First-principles data

Q: What does HSE06 on r2SCAN geometries give for an O atom (bonded to 1 In and 2 Ga; 2.93 Å from the defect) at an O vacancy (charge +2; the missing O was bonded to 1 In and 2 Ga; nearest metals In at 2.4 Å, Ga at 2.5 Å, Ga at 2.6 Å, Ga at 2.8 Å and Ga at 3.2 Å) in amorphous oxide of In and Ga in the atomic ratio 1:2 (remark: such values missed their lab check; a learned potential made the glass; includes a lasting rearrangement of the glass)?
A: The ¹⁷O C_Q is 5.50 MHz.

Q: What does optB86b-vdW on r2SCAN geometries give for vacancy-mediated Be diffusion in MoN in Pnma, orthorhombic (replacing molybdenum, paired with a molybdenum vacancy, with b < c < a) (remark: not checked against measurements; the perfect host can distort, which makes this less sure; a structure wasn't relaxed in its final electronic state)?
A: The binding energy of the solute–vacancy pair (positive values mean binding) is 1.10 eV.

Q: What does LAK on r2SCAN geometries give for an O atom (bonded to 4 In; 3.51 Å from the defect) at an O vacancy holding two H (charge +2; as one H on metal and a hydroxyl; the missing O was bonded to 2 In and 1 Ga; nearest metals Ga at 1.8 Å, In at 2.3 Å, In at 2.4 Å, Zn at 3.4 Å and Zn at 3.7 Å) in a-In–Ga–Zn–O with cation ratio In:Ga:Zn = 5:1:6 (remark: such values missed their lab check; a learned potential made the glass)?
A: The ¹⁷O C_Q is 2.77 MHz.

Q: What does PBEsol give for Ir_W at the 71° mixed 1/2⟨111⟩ dislocation in W in Im-3m, cubic (b = 1/2⟨111⟩, line direction ⟨111⟩, slip plane (110), defect spacing of 8.2 Å along the line)?
A: The nearest-neighbor distance of Ir at the dislocation core is 2.49 Å, the Löwdin atomic charge of Ir at the dislocation core is 0.30 e, the distance of the lowest-energy site from the dislocation core centre is 1.3 Å and the excess Voronoi volume of the lowest-energy site, evaluated in the undecorated dislocation core is -3.1 %.

Task: estimate the r2SCAN+rVV10 result for the reaction Si-Si + H2 → Si-H + H-Si of one molecule with one Si-Si bond in glassy SiO_x at x = 1.75 (Si40O70 structural model) (at one 2.33 Å bond picked for a low transition state and as typical, with the attacked Si bonded to 3 O and 1 Si, and the leaving Si to 2 O and 2 Si at angles of 103°, 113° and 114° to the bond) (remark: the glass is a bond-switching model; other bonds change too).
Answer: change in zero-point energy from the isolated gas molecule and empty glass to the transition state 0.13 eV

Task: estimate the PBEsol result for wurtzite GaN with 12.5% Be and 12.5% Hf on the cation sublattice (unstressed, one Ga36Be6Hf6N48 SQS, uniform polarity inversion across the flat-layer hexagonal state) (remark: not checked against measurements).
Answer: energy barrier to polarisation reversal, ΔE_b 309.2 meV per formula unit, reaction energy of polarization switching, E_final − E_initial, without dopant rearrangement -1.1 meV per formula unit and spontaneous polarisation along c, taken as half the switched charge 126.9 μC/cm²

Task: estimate the ωB97M-V/SMD//B3LYP-D4 result for neutral Si–Ge bond hydrolysis in SiH2(GeH3)–GeH3 (SiGe cluster model) in water (no further explicit waters, etchant at 1 mol/L, direct path with no adduct) (remark: this method missed its lab check; the change with temperature is unreliable; ωB97M-V's barriers for Ge and SiGe are far above those from measured etch rates).
Answer: ΔG‡(80 °C, largest rise from reactants or any earlier minimum) 165.9 kJ mol⁻¹, log10 of the Eyring rate constant per bond (s⁻¹) in pure water at 80 °C -11.7, ΔG‡(160 °C, largest rise from reactants or any earlier minimum) 172.8 kJ mol⁻¹ and log10 of the Eyring rate constant per bond (s⁻¹) in pure water at 160 °C -7.9

Task: estimate the optB88-vdW//rev-vdW-DF2 result for an adlayer of CH3 on Al/Cu-terminated θ-CuAl2(101) (1.41 nm² cell) (remark: not checked against measurements; the surface itself rearranges; at best metastable in rev-vdW-DF2; may be far too high, as forms that rebuild the surface were set aside).
Answer: integral adsorption energy per adsorbate at 10.7 nm⁻² (negative if bound) -1.66 eV